Computed values

SPF3 (space group #62) by SevenNet-0+D3(BJ) (machine-learned potential) (remark: doubtful: it relaxed to a cell whose proportions differ from the given one's by over 8%) -> VRH shear modulus G 6.02 GPa, polycrystalline Young's modulus (Hill) 15.41 GPa, Poisson's ratio from the Hill-averaged bulk and shear moduli 0.280
strontium metaniobate (space group #162) by vdW-DF2 (remark: doubtful) -> hole conductivity effective mass (directional harmonic mean) 3.382 m0
CaCoGe (space group #129), at 3 GPa by SevenNet-l3i5 (machine-learned potential) -> V/N 18.7 A^3/atom
cubic Heusler Mn3Ga, at 1.5 GPa by HSE06 hybrid DFT -> theoretical band gap 0.00 eV; vs observed: Mn3Ga (tetragonal DO22, I4/mmm) at ambient pressure: band gap 0 eV (a metal, no gap)
Ti2NbCoSi4 (space group Pmmm) by DFT-LDA -> formation energy per atom -0.48 eV per atom
scandium orthophosphate (space group #180), on the lattice of AlPO4 by r2SCAN meta-GGA -> theoretical smallest valence-to-conduction band gap at the same k-point 5.791 eV
InSbSe2 (space group R-3m) by PET-OMat-S (machine-learned potential) -> c44 27.70 GPa, Poisson's ratio from the Hill-averaged bulk and shear moduli 0.327, longitudinal acoustic velocity (polycrystalline average) 3.377 km/s, polycrystalline transverse sound velocity 1.711 km/s, ΘD (elastic) 187.8 K
CH3N3O2S (space group #2), at 1 GPa by r2SCAN meta-GGA -> theoretical band gap 4.44 eV
MgSc2Ge2 (space group #127), +1.5% shear strain between [001] and [110] by PET-MAD-S 1.6 (machine-learned potential) -> energy relative to the unstrained structure 0.951 meV per atom, stress in shear 1.050 GPa
In2Al4As5Bi (space group #156) by B3LYP -> theoretical smallest valence-to-conduction band gap at the same k-point 0.874 eV
MgNiSn2O6 (space group R3) by r2SCAN meta-GGA -> total magnetic moment per atom 0.20 μB per atom
VSnO4 (space group #109), spins parallel by r2SCAN meta-GGA -> total magnetic moment per atom 0.17 μB per atom
CaMgYTaO6 (space group F-43m) by AM05 (remark: doubtful: it includes the strain energy of another functional's geometry) -> formation energy per atom -2.97 eV per atom
CaLa2PbO6 (space group #148), on the lattice of CaLa2GeO6 by N12 -> theoretical band gap 3.78 eV
ThBi (space group #74) by DFT-LDA -> mean density of states in a window of roughly ±0.4 eV centred on EF 1.000 states/eV per atom
W4GaGeC2 (space group #187) by r2SCAN meta-GGA -> formation energy per atom 0.14 eV per atom
BaCaPb (space group P4/nmm) by r2SCAN meta-GGA -> formation energy per atom -0.78 eV per atom
Ir7Pt (space group #42), -3% uniaxial strain along [001] by GFN1-xTB (tight binding) -> V/N 15.7 A^3/atom
SrPbZn2O2S2 (space group #156) by vdW-DF3-opt2 -> theoretical smallest valence-to-conduction band gap at the same k-point 2.222 eV
SrTaBr7 (space group #11) by DFT (PBEsol) (remark: doubtful: the cells may differ in a second way, such as a distortion that only some of them made, so their differences needn't come from the stated change) -> theoretical smallest valence-to-conduction band gap at the same k-point 1.307 eV
C6H2Br2N2O (space group #19) by HSE12s (remark: doubtful) -> hole conductivity effective mass (directional harmonic mean) 4.717 m0
PdNi2Sn (space group #123) by LDA (VWN) -> mean density of states in a window of roughly ±0.2 eV centred on EF 0.583 states/eV per atom, average Fermi velocity 1.692 10⁵ m/s
InNbPt2 (space group P4/mmm) by DFT (PBEsol) (remark: doubtful) -> average Fermi velocity 4.218 10⁵ m/s
CsCl-type cobalt monosilicide, -0.5% uniaxial strain along [111] by DFT (PBEsol) -> a 2.752 Å, D_calc 6.936 g/cm^3, mean nearest-neighbour distance 2.372 Å, minimum first-shell coordination distance d_min of Co 2.372 Å, maximum distance from Co to its first-shell neighbors 2.387 Å, strain averaged over the two transverse directions 0.179 %; vs observed: unstrained CoSi (B20, P213): density 6.5 g/cm³
CaYPd5AsP (space group #99) by DFT (PBEsol) -> V/N 16.9 A^3/atom
Bi2RuFeO6 (space group #123) by DFT-LDA -> mean density of states in a window of roughly ±0.2 eV centred on EF 0.499 states/eV per atom, near-EF spin polarization -39.68 %, largest atomic spin magnetic moment 3.306 Bohr magnetons
Pb4MgS3Se2 (space group I4mm) by HSE06 hybrid DFT -> a 4.207 Å, unit cell dimension c 29.71 Å, D_calc 6.994 g/cm^3, minimum first-shell coordination distance d_min of Pb 2.802 Å, maximum distance from Pb to its first-shell neighbors 3.392 Å
InScZnO4 (space group #160), +1% biaxial strain in the (0001) plane by r2SCAN meta-GGA -> (0001) out-of-plane strain -0.861 %
C18H12N4 (space group #2) by r²SCAN+D3(BJ)-ATM -> conduction-band effective mass 1.42 m0
Cr2TeO6 (space group #136), spins ferromagnetic by PBEsol+U -> total magnetic moment per atom 0.67 μB per atom
SrCu2S4 (space group I41/a) by DFT (PBEsol) (remark: doubtful: two programs disagree under PBEsol) -> theoretical band gap 0.00 eV
Bi2TeO6 (space group Cmce) by r²SCAN+rVV10 -> hole conductivity effective mass (directional harmonic mean) 2.702 m0, median optical excitation energy 7.272 eV